Calculated properties

With DFT (PBEsol), we obtain for a neutral vacancy on the sulfur sublattice (site 3 of 3) in Zr2Sn2S5Se3 (space group #8) (24-atom cell, from the pure elements) (remark: doubtful) an E_form of 1.24 eV. With DFT (PBEsol), we obtain for a neutral vacancy on the scandium sublattice in ScInAl2O6 (space group #146) (40-atom cell, from the pure elements) an E_form of 13.04 eV. With r2SCAN meta-GGA, we obtain for a neutral vacancy on the tellurium sublattice (site 1 of 3) in SnGe4Se2Te3 (space group #8) (30-atom cell, from the pure elements) an E_form of 2.35 eV. Calculations on a neutral vacancy on the aluminum sublattice in Nb6AlSb (space group #200) (32-atom cell, from the pure elements) with DFT (PBE) yield an E_form of 4.29 eV. With PET-OMAD-S (machine-learned potential), we obtain for a neutral vacancy on the nitrogen sublattice in tantalum mononitride (space group #164) (36-atom cell, N-rich) an E_form of 3.04 eV. With DFT (PBE), we obtain for a neutral As vacancy in Al4P3As (space group P-4m2) (under +1.5% of biaxial strain in the (001) plane, 32-atom cell, from the pure elements) (remark: doubtful) an E_form of 4.06 eV. With DFT (PBEsol), we obtain for a neutral aluminum antisite on the indium site in Sc2InAlN4 (space group #25) (32-atom cell, from the pure elements) an E_form of -3.05 eV. With SevenNet-0 (machine-learned potential), we obtain for a neutral vacancy on the silicon sublattice (site 2 of 5) in ordered Si0.625Ge0.375 (space group #1) (32-atom cell, Ge-rich) an E_form of 1.29 eV. Calculations on a neutral N interstitial in LaAuAl3 (space group I4mm) (25-atom cell, from the pure elements) with SCAN (remark: doubtful: it includes the strain energy of another functional's geometry) yield an E_form of -1.01 eV. Calculations on the neutral nitrogen interstitial in PdPtTe2 (space group #164) (36-atom cell, from the pure elements) with DFT (PBEsol) (remark: doubtful) yield an E_form of 2.86 eV. With PET-OMat-S (machine-learned potential), we obtain for a neutral vacancy on the nickel sublattice in PdNiGe2 (space group #31) (32-atom cell, from the pure elements) an E_form of 1.15 eV. Calculations on a neutral Sr-on-Ba antisite in BaSrPI (space group R3m) (28-atom cell, from the pure elements) with DFT (PBE) (remark: doubtful: it includes the strain energy of another functional's geometry) yield an E_form of -0.02 eV. With DFT (PBEsol), we obtain for a neutral vacancy on the selenium sublattice (next to 2 Hf and 1 Ta) in a sheet of HfZrTaSe6 (27-atom cell, from the pure elements) an E_form of 2.95 eV. With PBE+D3(BJ), we obtain for a neutral vacancy on the sulfur sublattice (site 3 of 4) in NbW2MoS8 (space group #187) (36-atom cell, from the pure elements) an E_form of 3.62 eV. Calculations on a neutral iron antisite on the magnesium site (site 3 of 3) in Mg6CdFeO8 (space group #123) (32-atom cell, from the pure elements) with DFT (PBEsol) (remark: doubtful: it includes the strain energy of another functional's geometry) yield an E_form of 3.56 eV. With DFT-LDA, we obtain for a neutral Al vacancy in GaAlAsSb (space group P3m1) (under -2% of biaxial strain in the (0001) plane (on the ordered crystal's own axes), 36-atom cell, from the pure elements) (remark: doubtful) an E_form of 1.95 eV. Calculations on a neutral vacancy on the cadmium sublattice (site 2 of 3) in MgCd3HgTe5 (space group #44) (30-atom cell, from the pure elements) with DFT (PBE) yield an E_form of 2.78 eV. Calculations on a neutral vacancy on the selenium sublattice (site 3 of 3) in HfSeTe (space group #156) (36-atom cell, from the pure elements) with DFT-LDA (remark: doubtful: it includes the strain energy of another functional's geometry) yield an E_form of 4.32 eV. Calculations on a neutral Ge vacancy (site 2 of 2) in CsRbGe2Br6 (space group Pm) (30-atom cell, from the pure elements) with DFT (PBEsol) yield an E_form of 1.56 eV. Calculations on a neutral vacancy on the lithium sublattice in Li2NbBiO6 (space group #148) (40-atom cell, from the pure elements) with DFT (PBEsol) yield an E_form of 5.16 eV. With DFT (PBE), we obtain for a neutral vacancy on the phosphorus sublattice in Al4PBi2Sb (space group #156) (32-atom cell, from the pure elements) an E_form of 2.85 eV. Calculations on a neutral indium antisite on the aluminum site (site 1 of 2) in InGa3Al2As6 (space group #156) (36-atom cell, from the pure elements) with DFT (PBE) (remark: doubtful) yield an E_form of 0.52 eV. Calculations on a neutral vacancy on the tellurium sublattice (next to 3 Cd and 1 Hg) in Cd3Hg3Se2Te4 (space group #1) (24-atom cell, from the pure elements) with DFT-LDA (remark: doubtful: it includes the strain energy of another functional's geometry) yield an E_form of 2.28 eV. Measurements on Al (fcc, Fm-3m) find a vacancy formation energy of 0.67 eV (weighted average of published experiments). Calculations on a neutral Al vacancy in hcp Al (space group P63/mmc) (72-atom cell, from the pure elements) with CHGNet 0.3.0 (machine-learned potential) yield an E_form of 0.18 eV. Calculations on the neutral carbon interstitial in CoNi3Si8 (space group #47) (24-atom cell, from the pure elements) with PET-OMat-S (machine-learned potential) yield an E_form of 3.57 eV. Calculations on a neutral Sb vacancy (next to 6 Te) in a sheet of Sb2SeTe2 (35-atom cell, from the pure elements) with r2SCAN meta-GGA (remark: doubtful: it includes the strain energy of another functional's geometry) yield an E_form of 1.62 eV. With PBE+D3(BJ), we obtain for the neutral hydrogen interstitial in Sb2SSeI2 (space group #31) (24-atom cell, from the pure elements) an E_form of 1.16 eV. With PET-OMAD-S (machine-learned potential), we obtain for a neutral vacancy on the selenium sublattice (site 1 of 4) in W3MoSe4Te4 (space group #156) (36-atom cell, from the pure elements) (remark: doubtful: it includes the strain energy of another functional's geometry) an E_form of 3.64 eV. Calculations on a neutral vacancy on the oxygen sublattice (next to 2 Ta) in yttrium orthotantalate (space group #119) (30-atom cell, from the pure elements) with revTPSS (remark: doubtful: it includes the strain energy of another functional's geometry) yield an E_form of 6.28 eV. With DFT (PBEsol), we obtain for a neutral germanium antisite on the silicon site in ordered Pt2Ge0.5Si0.5 (space group #12) (24-atom cell, from the pure elements) an E_form of 1.08 eV. Calculations on a neutral palladium antisite on the nickel site in PdNiSi2 (space group #26) (32-atom cell, from the pure elements) with r2SCAN meta-GGA (remark: doubtful: it includes the strain energy of another functional's geometry) yield an E_form of -0.05 eV. Calculations on a neutral cadmium antisite on the arsenic site (next to 1 Cd, 4 Mg and 2 Zn) in Mg4CdZnAs4 (space group #1) (30-atom cell, from the pure elements) with DFT (PBEsol) yield an E_form of 2.12 eV.